Sc6Zn2CO (space group Fm-3m, no. 225)
functional: HSEsol
shear modulus (Hill average): 89.21 GPa
Young's modulus (Hill average): 210.4 GPa
highest zone-centre vibration of the computed cell: 584.8 cm⁻¹
Poisson's ratio (Hill average): 0.179
longitudinal speed of sound in a polycrystal: 7.364 km/s
transverse speed of sound in a polycrystal: 4.604 km/s

TiNiRu5 (space group P4/mmm, no. 123)
functional: r²SCAN
density of states within about 0.2 eV of the Fermi level: 1.179 states/eV per atom

PbGe8Si3 (space group P3m1, no. 156), at 2 GPa
functional: GFN1-xTB (tight binding)
remark: without LO-TO splitting
top optical phonon: 393 cm⁻¹

SnC2N2Te2 (space group P-1, no. 2)
functional: DFT-LDA
remark: doubtful
mean electron mass: 1.13 electron masses

Ca4SnPbTe6 (space group C2/m, no. 12)
functional: r²SCAN
remark: doubtful
mean electron mass: 0.15 electron masses

ordered Cd0.5Hg0.5Se0.5Te0.5 (space group Pm, no. 6), -1.6% uniaxial strain along [001]
functional: r²SCAN
energy relative to the unstrained cell: 1.064 meV/atom
uniaxial stress, positive in tension: -0.659 GPa

PdNiSi2 (space group Pmc2_1, no. 26)
functional: r²SCAN-L
energy of formation: -0.39 eV per atom

A15 V3Ge, +3.6% shear strain between [001] and [110]
functional: GGA-PBEsol
lowest optical phonon at the zone centre (negative if imaginary): 136.9 cm⁻¹